DFT results

Pd2Sr3 (No. 148), (0001) surface plane; r2SCAN+rVV10; workfunction 2.49 eV
L12-ordered CoPd3, (111) surface plane; r²SCAN; workfunction 4.93 eV
B2 AlPd (No. 221), (110) surface plane; r²SCAN; workfunction 4.84 eV
Hf2NTi (No. 71), (001) surface plane; r²SCAN; workfunction 3.42 eV
Sb3Sc3Zr2 (No. 193), (0001) surface plane; r2SCAN+rVV10; workfunction 3.08 eV
AlNb5Sn2 (No. 140), (112) surface plane; r²SCAN; workfunction 3.94 eV
B6Co21In2 (No. 225), (100) surface plane; r²SCAN; workfunction 4.44 eV
SrCu4As2 (R-3m), (10-14) surface; r2SCAN+rVV10; workfunction 3.81 eV
CaGe2Ni2 (No. 139), (102) surface plane, non-spin-polarized; r2SCAN+rVV10; workfunction 3.68 eV
B2CoTa (No. 62), (410) surface plane, non-spin-polarized; r²SCAN; workfunction 4.53 eV
Nb4SiZn (No. 124), (100) surface plane; r²SCAN; workfunction 4.05 eV
TiTaN2 (P4/mmm), (110) surface; r²SCAN; workfunction 2.85 eV
SbTe3 (P4/mmm), (001) surface; r2SCAN+rVV10; workfunction 4.15 eV
Au2HfPd (No. 59), (001) surface plane; r²SCAN; workfunction 4.54 eV
InN2Ti (No. 166), (01-12) surface plane; GGA-PBEsol; workfunction 3.66 eV
Sc5Se6 (C2/m), (101) surface; r²SCAN; workfunction 3.39 eV
Ba3In (Pnma), (001) surface; r²SCAN; workfunction 2.11 eV
B2 ScPt (Pm-3m), (221) surface; GGA-PBEsol; workfunction 3.44 eV
Sc2GeAs (Cmcm), (010) surface; r²SCAN; workfunction 4.24 eV
Ce3GeTe2 (No. 12), (130) surface plane; r²SCAN; workfunction 3.34 eV
CoMn2 (No. 63), (111) surface plane; r²SCAN; workfunction 4.29 eV
CaGdHg2 (Fm-3m), (110) surface; r²SCAN; workfunction 3.41 eV
SrZn5 (No. 191), (21-31) surface plane; r²SCAN; workfunction 3.60 eV
Co3Y (No. 166), (0001) surface plane; r²SCAN; workfunction 2.79 eV